Simulation summary

substitutional In at a lattice site 2.3 Å below the stepped Mo(321) surface was studied in r2SCAN+rVV10 on rescaled rev-vdW-DF2 geometries (remark: the same calculation in rev-vdW-DF2 missed its lab check on pure metals), where its formation energy of substitutional In at the Mo site relative to InH3(g) − 3/2 H2(g) and Mo(s) equals -0.90 eV and its segregation energy relative to the equivalent site 4.0 Å below the surface (negative if this site is favored) equals 0.26 eV. Within BEEF-vdW on rescaled rev-vdW-DF2 geometries, N in place of one Si atom 2.7 Å below the Si-terminated hexagonal MoSi2(10-11) surface (optimized geometry has N off its nominal site) (remark: the same calculation in rev-vdW-DF2 missed its lab check on pure metals) is found to have a formation energy of substitutional N at the Si site relative to NH3(g) − 3/2 H2(g) and Si(s) of 2.77 eV and a segregation energy relative to the equivalent site 4.5 Å below the surface (negative if this site is favored) of -1.13 eV. Within RPBE on rescaled rev-vdW-DF2 geometries, the C54-TiSi2(111) slab with one Mo atom substituted at the Ti site 4.7 Å below its Si-terminated surface (lattice constants ordered a < b < c) (remark: the same calculation in rev-vdW-DF2 missed its lab check on pure metals; the clean surface is partly reconstructed) is found to have a substitution energy of Mo for Ti relative to bulk Mo and bulk Ti of 0.30 eV. Within BEEF-vdW on rescaled rev-vdW-DF2 geometries, Rh(111) with one Rh atom 4.3 Å below the surface replaced by Ag (remark: the same calculation in rev-vdW-DF2 missed its lab check on pure metals) is found to have a substitution energy of Ag for Rh relative to bulk Ag and bulk Rh of 1.20 eV.